First-principles data

amorphous SiO2 with 4.1 OH per nm², reaction Si(OH)(OtBu)3 → C12H27O4Si* + H* (by O-H scission, opening one of the surface's Si-O bonds; Si(OH)(OtBu)3 = tris(tert-butoxy)(hydroxy)silane), 1.45 nm² cell
functional: ωB97M-V//r2SCAN+rVV10
remark: r2SCAN+rVV10 missed its lab check on barriers; one patch of a glass that a learned potential made; the slab has a lower form
activation barrier relative to the adsorbed state: 1.30 eV
ETS − E(separated reactants): -0.26 eV

amorphous Si3N4 with 4.3 F and 4.3 NH per nm², etch step (*N)SiF3 + HF(g) + HF(g) → *NH + HF(g) + SiF4(g) (HF breaking the last Si-N back bond, with a second HF as the proton's relay; once the site has reacted with 2 HF), at the Si that starts bonded to F at 1.57, F at 1.57, F at 1.58 and N at 1.68 Å, whose 1.68 Å bond breaks, 1.16 nm² cell
functional: r2SCAN+rVV10
remark: this method missed its lab check on barriers; a higher saddle may lie on the way; a lower adsorbed state, with the proton already passed, may exist; its edge-sharing tetrahedra may be unusually reactive; one patch of a glass that a learned potential made; one site of one small amorphous model; the reference surface relaxed to a lower form; the surface is metastable, as it has a lower form
Ea (from the adsorbed state): 0.98 eV

H-terminated Si(110) (one H per surface Si atom), etch step (*Si)(*SiH)2SiH + NH3(g) → (*SiH)2SiH(NH2) + *SiH (NH3 breaking the Si-Si back bond), 1.25 nm² slab model
functional: RPBE//r2SCAN+rVV10
remark: r2SCAN+rVV10 missed its lab check on barriers
Ea (from the adsorbed state): 1.37 eV
relative TS energy (separated reactants = 0): 1.42 eV
reverse activation barrier: 0.80 eV
overall activation energy (maximum energy increase from any state to any subsequent state): 1.42 eV

amorphous TiO2 with 4.1 OH per nm², reaction MoO2Br2 → MoO2Br* + Br*, 1.46 nm² cell
functional: optB88-vdW//r2SCAN+rVV10
remark: r2SCAN+rVV10 missed its lab check on barriers; one patch of a glass that a learned potential made; the saddle may be that of another motion
activation barrier relative to the adsorbed state: 0.31 eV
ETS − E(separated reactants): -0.90 eV

a-Al₂O₃ (7.2 OH/nm²), reaction O-H* + Mo(PhEt)2 → O-Mo(PhEt)(PhEt·H)* (Mo(PhEt)2 = bis(ethylbenzene)molybdenum) at a full inhibitor layer of (dimethylamino)trimethylsilane (bound by SiMe3(NMe2) + H* → SiC3H9* + C2H7N; 2.7 per nm²), slab cell with a surface area of 1.11 nm²
functional: r2SCAN+rVV10
remark: not checked against measurements; a spectator ligand has slipped on or left its metal; crowded by its periodic images; one patch of a glass that a learned potential made; the slab has a lower form
activation barrier relative to the adsorbed state: 4.33 eV

AlN(10-10), with one NH2 on each top Al and one H on each top N, reaction N-H* + GaMe3 → N-GaMe2* + CH4 (first ligand exchange), 0.93 nm² cell
functional: RPBE//r2SCAN+rVV10
remark: r2SCAN+rVV10 missed its lab check on barriers
activation energy Ea measured from the adsorbed state: 1.24 eV
relative energy of the TS (separated reactants = 0): 1.47 eV
reverse barrier height measured from the adsorbed product state: 1.43 eV

clean TiN(100), reaction SiMe2(NMe2)2 → SiMe2(NMe2)* + NMe2* (SiMe2(NMe2)2 = bis(dimethylamino)dimethylsilane), slab cell with a surface area of 1.16 nm²
functional: optB88-vdW//r2SCAN+rVV10
remark: r2SCAN+rVV10 missed its lab check on barriers
activation barrier relative to the adsorbed state: 1.02 eV
ETS − E(separated reactants): -0.37 eV

native oxide of tungsten, modeled as amorphous WO₃ with 4.1 OH per nm², reaction O-H* + Ru(EtCp)(NC4H4) → O-Ru(NC4H4)* + EtCpH (Ru(EtCp)(NC4H4) = (ethylcyclopentadienyl)(pyrrolyl)ruthenium), slab cell with a surface area of 1.46 nm²
functional: optB88-vdW//r2SCAN+rVV10
remark: r2SCAN+rVV10 missed its lab check on barriers; a lower path may exist; one patch of a glass that a learned potential made
activation barrier relative to the adsorbed state: 1.42 eV
ETS − E(separated reactants): -0.20 eV

otherwise bare Ge(001)-(2×1), reaction BH* → B* + H* (decomposition of an adsorbed fragment; the group's H moves to a surface Ge atom that is two bonds from its site) bridging the two atoms of one dimer (Ge and Ge), lateral cell area of 2.56 nm²
functional: rev-vdW-DF2//r2SCAN+rVV10
remark: r2SCAN+rVV10 missed its lab check on barriers
energy barrier: 1.64 eV
barrier for the reverse reaction: 1.37 eV

Si0.5Ge0.5(100)-(2×1), with one F on each dimer atom, etch step (*Ge)(*GeF)(*Si)SiF + HF(g) → (*Ge)(*GeF)SiF2 + *SiH (HF breaking the Si-Si back bond), at the Si that starts bonded to F at 1.59, Si at 2.35, Ge at 2.39 and Ge at 2.47 Å, whose 2.35 Å bond breaks, 1.22 nm² cell
functional: RPBE//r2SCAN+rVV10
remark: r2SCAN+rVV10 missed its lab check on barriers; one random arrangement of the alloy
Ea (from the adsorbed state): 1.61 eV
relative TS energy (separated reactants = 0): 1.49 eV
reverse activation barrier: 1.89 eV

HfO₂(001) (monoclinic phase, bare surface), etch step CH3Cl(g) → CH3 (on 1 O) + Cl (on 2 Hf) (CH3Cl breaking its C-Cl bond), A = 1.06 nm² per surface cell
functional: HSE06-D3(BJ)//r2SCAN+rVV10
remark: not checked against measurements; the surface is metastable, as it has a lower form
Ea from the adsorbed state: 1.90 eV
transition-state energy vs. reactants at infinite separation: 1.01 eV
reverse activation barrier, Ea,rev: 3.16 eV

fivefold site of ScF₃(100), ligand transfer F* + Hacac → acac* + HF, which hands acac to a top Sc atom (originally bonded to 5 F), A = 1.62 nm² per surface cell
functional: rev-vdW-DF2//r2SCAN+rVV10
remark: r2SCAN+rVV10 missed its lab check on barriers; a higher saddle may lie on the way; a lower path may exist
Ea from the adsorbed state: 1.00 eV
transition-state energy vs. reactants at infinite separation: -0.62 eV
activation energy of the reverse reaction, measured from the adsorbed products: 0.90 eV
effective barrier including desorption, defined as the largest rise from any state to a later state: 1.00 eV

bare Cu(100), reaction MoF6 → MoF5* + F*, 1.01 nm² cell
functional: RPBE//r2SCAN+rVV10
remark: r2SCAN+rVV10 missed its lab check on barriers
activation barrier relative to the adsorbed state: 1.64 eV
ETS − E(separated reactants): 1.32 eV